First-principles data

B diffusion along the Σ3 (112)[1-10] symmetric tilt grain boundary in bcc W by PBEsol (remark: the same calculation in r2SCAN missed its lab check) -> relative energy of interstitial B, referenced to the most stable B state there 0.00 eV
niobium (Im-3m, cubic), isolated [111] nanowire with a diameter of 1.24 nm, made, 19 atoms per unit cell by RPBE on rescaled r2SCAN geometries (remark: not checked against measurements) -> energy ΔE above the bulk crystalline phase (T = 0 K) 0.750 eV per atom, (E − E_bulk)/A at 0 K (A the nominal surface area) 2.01 J/m²
the gas-phase dissociative ionization e⁻ + SiH2(NCMe) → SiH(NCMe) + H⁺ + 2 e⁻, NCMe: acetonitrile by PBE0-D3(BJ)//ωB97X-D3(BJ) (remark: not checked against measurements) -> reaction threshold energy from thermochemistry at 0 K 16.57 eV
Sb cluster (n = 6) deposited on α-cristobalite SiO2(101) with 4.9 Q³ (single) silanols per nm², most favorable lying-down configuration by r2SCAN+rVV10 (remark: the flat form isn't level) -> minimum Sb-Sb interatomic distance in the cluster 2.67 Å, shortest bond length to surface H 2.95 Å, q_B(cluster) 0.15 e, sum of the Hirshfeld spin moments of the cluster atoms 0.0 Bohr magnetons, metal–support adhesion energy of the whole cluster, with the free cluster held in its adsorbed shape (positive if bound) 0.82 eV
In-doped wurtzite Al0.83Sc0.17N with In on 2.08% of cation sites, stress-free, one Al39Sc8InN48 SQS, most favourable unconstrained ferroelectric reversal path identified in a cell of 48 f.u. by r2SCAN (remark: not checked against measurements) -> polarization reversal barrier 78.6 meV per formula unit
gas-phase dissociation CuCl(py)⁺ → CuCl⁺ + pyridine, py: pyridine by ωB97M-V//ωB97X-D3(BJ) (remark: not checked against measurements; the double hybrid and the other functionals disagree) -> energy of dissociation at 0 K 3.43 eV
amorphous InGaZnO4 (cooled at 270 K/ps), O atom (bonded to 3 In and 1 Ga; 2.89 Å from the defect) at an O vacancy holding one H (charge -1; as H on metal; the missing O was bonded to 2 In, 1 Ga and 1 Zn; nearest metals Ga at 1.8 Å, Zn at 1.9 Å, In at 2.3 Å, In at 3.5 Å and In at 3.6 Å) by HSE06 on r2SCAN geometries (remark: such values missed their lab check; a learned potential made the glass; metals trap two of the electrons, and in HSE06 such forms are almost never as stable as charge +1; includes a lasting rearrangement of the glass) -> electric quadrupole coupling constant C_Q of the O-17 nucleus 1.87 MHz
clean (0001) surface of ruthenium, inhibitor layer of butanethiol (bound by BuSH → C4H9S* + ½ H2), 1.57 nm² slab cell, inhibitor loading 0.6 molecules/nm² by r2SCAN+rVV10 -> work function φ 4.41 eV
nitrogen dangling bond backed by one aluminum and two gallium atoms in the vicinity of the Al2O3/Al0.25Ga0.75N(0001) interface, Al0.25Ga0.75N side, 1.3 Å from interface 2 (N-polar (000-1) Al0.25Ga0.75N/Al2O3), E_F = 0 at the VBM of Al0.25Ga0.75N, molecular H2 reservoir by HSE06 (remark: one site in one model; not checked against measurements) -> defect formation energy at charge 0, measured from the H-passivated configuration of the site 2.54 eV, defect formation energy at charge -1, measured from the H-passivated configuration of the site 4.11 eV
a single W adatom on Cu(111) with In in a quarter of its top layer by r2SCAN+rVV10 (remark: not checked against measurements; the adatom is metastable, as it's lower once it enters or rearranges the surface; functionals disagree on its spin; the added element's arrangement is assumed) -> lowest-barrier direction's hop activation energy 0.628 eV, activation energy for adatom exchange with a surface atom 0.796 eV
monoclinic hafnium oxide (P2_1/c, monoclinic), N_O-N_O pair, charge +1, at a 3-fold site of O, C1 symmetry, local vibrational mode: the only one, mainly a stretch of N-N by r2SCAN -> fraction of the mode's kinetic energy on the other of the two defect N atoms 0.51, proportion of the vibrational mode's kinetic energy carried by one atom of the defect's nitrogen pair 0.49
ScAl7N8 (Cm, monoclinic), point defect C_i, chemically ordered alloy, elemental reservoirs (Δμ_i = 0 for all species) by r2SCAN with HSE06 band edges (remark: a lower state may be missing; not checked against measurements) -> formation energy with the Fermi level at midgap 5.23 eV, equilibrium charge state for a mid-gap Fermi level 1 e